Bis(cyclopentadienyl)dimethylhafnium adsorbed on TiN(111) with a full monolayer of O at the next-layer N lattice sites and 1/3 ML H bonded to O (0.93 nm² periodic slab model) was studied in transition-state theory on rev-vdW-DF2//r2SCAN+rVV10 (remark: not checked against measurements), where its Arrhenius E_des for intact molecular desorption at 250 °C equals 0.74 eV, its lg(k_des/s⁻¹), molecular desorption, T = 150 °C equals 9.3, its lg(k_des/s⁻¹), molecular desorption, T = 250 °C equals 11.0, its lg(k_des/s⁻¹), molecular desorption, T = 350 °C equals 12.2 and its lg(k_des/s⁻¹), molecular desorption, T = 450 °C equals 12.9. SiBr2Cl2(ads) → SiBr2Cl(ads) + Cl(ads) on Si-terminated tetragonal MoSi2(112) was studied in optB88-vdW//rev-vdW-DF2 (remark: the same calculation in rev-vdW-DF2 missed its lab check), where its activation barrier relative to the adsorbed reactant equals 0.68 eV and its TS energy vs. gas-phase reactant equals 0.08 eV. The F_i-Al_Si associate in 4H-CSi (4H, q = 0, Cs symmetry) was studied in PBEsol at r2SCAN's lattice, where its F-C bond distance at the defect site equals 1.455 angstrom and its Al-F bond distance at the defect site equals 1.746 angstrom. the appearance of H⁺ from gaseous SiH2(NCO) under electron impact (co-products: SiH(NCO) + 2 e⁻) was studied in r2SCAN-D4//ωB97X-D3(BJ) (remark: not checked against measurements), where its thermodynamic threshold (T = 0 K) equals 16.37 eV. the product complex of the gas-phase ligand exchange Ir(CH2CHCH2)(CO)3 + Si2H6 → IrH(CO)3 + CH2CHCH2SiH2SiH3 (singlet) was studied in ωB97X-D3(BJ), where its iridium–carbon distance for the bond that the reaction cleaves equals 2.16 angstrom, its Mayer bond order of the reaction's scissile Ir–C bond equals 1.27, its silicon–hydrogen distance for the bond that the reaction cleaves equals 4.57 angstrom, its Mayer bond order of the reaction's scissile Si–H bond equals 0.00, its r_Ir–H (bond formed during the reaction) equals 1.62 angstrom and its Mayer bond index of the Ir-H bond that the reaction creates equals 0.80. Within binary-encounter-Bethe (BEB) theory on Hartree-Fock orbitals with an ωB97M-V threshold, gaseous SnCl3(acac) (name: (acetylacetonato)trichlorotin) (remark: not checked against measurements) is found to have a total electron impact ionisation cross-section at 70 eV of 24.8 Å², a total electron impact ionisation cross-section at 100 eV of 24.3 Å², a total electron impact ionisation cross-section at 200 eV of 19.5 Å², a total electron impact ionisation cross-section at 500 eV of 11.5 Å² and a total electron impact ionisation cross-section at 1000 eV of 6.98 Å². Within r2SCAN+rVV10, BF3 on the Ru(0001) surface covered by one monolayer of H occupying fcc threefold hollows (molecular adsorption, coverage 0.99 nm⁻²) (remark: not checked against measurements) is found to have a binding energy to the surface (negative if bound) of -0.26 eV. Within RPBE at r2SCAN's lattice, the H_i-B_Al associate in AlN (charge +1, Cs symmetry, local vibrational mode: the 3rd highest of 3) is found to have a harmonic wavenumber of 971 cm^-1. Within LAK on r2SCAN geometries, a Ga atom (neighbours O at 1.82, 1.84, 1.85 and 1.89 Å; nearest metal Ga at 3.10 Å; 4.08 Å from the defect) at interstitial H (charge 0; as H on metal; nearest metals Zn at 1.7 Å, Zn at 1.9 Å, Ga at 3.1 Å, Zn at 3.4 Å and Ga at 3.6 Å) in gallium zinc oxide (amorphous, 1 Ga per 1 Zn) (remark: a learned potential made the glass; the structure isn't a minimum in HSE06; the isotropic part lacks core polarization; this form is never the stable one in HSE06) is found to have an isotropic hyperfine coupling a_iso of gallium-69 of -15.3 MHz, a smallest-magnitude principal value of the ⁶⁹Ga hyperfine tensor of -13.8 MHz, a principal ⁶⁹Ga HFCC (middle in magnitude) of -15.7 MHz and a largest-magnitude principal value of the ⁶⁹Ga hyperfine tensor of -16.5 MHz. An O atom (bonded to 1 Ga and 2 Zn; 2.29 Å from the defect) at interstitial H (charge +1; as a hydroxyl; nearest metals Zn at 2.3 Å, Ga at 2.4 Å, Zn at 2.8 Å, Zn at 2.9 Å and Zn at 3.1 Å) in low-density a-InGaZnO4 model with ρ = 5.53 g·cm⁻³ was studied in DFT (r2SCAN) (remark: not checked against measurements; a learned potential made the glass; without the cell's charged background, about 0.2 eV higher per unit of positive charge; with the core hole its sign may differ), where its initial-state O 1s core-level binding energy shift relative to the O average in the defect-free film equals -0.04 eV and its initial-state O 1s core-level shift (CLS) from the same atom's binding energy in the pristine structure equals 0.25 eV. chlorine incorporated in place of oxygen in an amorphous In-Zn-O network (In-to-Zn ratio of 1 to 1) (O site originally coordinated by Zn (1.93 Å) and three In (2.11, 2.13 and 2.62 Å)) was studied in DFT (r2SCAN) (remark: a learned potential made the glass; not checked against measurements; one site in one model; includes a lasting rearrangement of the glass), where its O vacancy filling energy relative to ½Cl2 (q = 0 empty, q = +1 filled, EF at the CBM, negative if exothermic) equals -2.66 eV and its O vacancy filling energy relative to ½Cl2 (q = +2 empty, q = +1 filled, EF at the CBM, negative if exothermic) equals -2.34 eV. Within hybrid DFT (HSE06), migration of the Ru interstitial in m-HfO2 (path: the lowest for long-range travel within one plane, charge +1) (remark: the supercell may bias an open shell's anisotropy; not checked against measurements) is found to have a strain derivative of the migration barrier for biaxial strain in the (001) plane (tensile positive) of 86 meV/% and a change in migration barrier per unit tensile strain, uniaxial stress along [100] of -77 meV/%. Within transition-state theory on HSE06-D3(BJ)//r2SCAN+rVV10, the reaction O-H* + CoCp2 → O-Co(C5H5)* + CpH (CoCp2 = bis(cyclopentadienyl)cobalt) at a full inhibitor layer of (dimethylamino)trimethylsilane (bound by SiMe3(NMe2) + H* → SiC3H9* + C2H7N; 2.8 per nm²) on a-SiO2 (4.1 OH/nm²) (1.45 nm² surface unit cell, gas-phase pressure of 10 Pa) (remark: not checked against measurements; a higher saddle may lie on the way; a spectator ligand has slipped on or left its metal; from a constrained structure, not a true saddle; one patch of a glass that a learned potential made; the slab has a lower form; with estimated vibrations) is found to have a log10 of the back-reaction rate constant in s⁻¹ at 250 °C of 10.2. Within scalar-relativistic Hartree-Fock, a two-atom system of uncharged Kr and Ag in free space (zero of energy at infinitely separated atoms, lowest electronic state obtained) (remark: not checked against measurements) is found to have an interaction energy ΔE_int at 1.3 Å of 54.69 eV, an interaction energy ΔE_int at 1.4 Å of 36.87 eV, an interaction energy ΔE_int at 1.5 Å of 25.06 eV, an interaction energy ΔE_int at 1.6 Å of 17.14 eV, an interaction energy ΔE_int at 1.8 Å of 8.179 eV and an interaction energy ΔE_int at 2 Å of 4.058 eV. The recoil ejection of NH from the surface of β-Si3N4(0001) with 6.0 F and 6.0 NH per nm² (kick 50° from the outward normal at a random open azimuth to the group NH as a whole, which has 2 N-Si bonds to the surface and whose N lies 1.32 Å below the highest atom, 1.50 nm² cell at 0 K, one trajectory after a recoil of 11.63 eV) was studied in r2SCAN molecular dynamics, where its force pulling the NH fragment back toward the surface at 7.16 fs equals 7.19 eV/Å, its force pulling the NH fragment back toward the surface at 19.71 fs equals 2.11 eV/Å, its force pulling the NH fragment back toward the surface at 43.71 fs equals -0.50 eV/Å, its force pulling the NH fragment back toward the surface at 64.84 fs equals -0.76 eV/Å, its force pulling the NH fragment back toward the surface at 80.56 fs equals -0.69 eV/Å and its force pulling the NH fragment back toward the surface at 94.06 fs equals -0.17 eV/Å. the reaction Al(C2H5)2(Cp)* → Al(C2H5)(Cp)* + C2H5* on Al/Ir-terminated IrAl(110) was studied in harmonic transition-state theory on RPBE//rev-vdW-DF2, where its log10 of the forward rate coefficient in s⁻¹ at 200 °C equals 9.5, its log10 of the forward rate coefficient in s⁻¹ at 300 °C equals 10.2, its log10 of the forward rate coefficient in s⁻¹ at 400 °C equals 10.7, its log10(k_rev/s⁻¹) at 300 °C, per site at unit coverages equals 4.7 and its reactive sticking coefficient at 300 °C (log10) equals -1.3.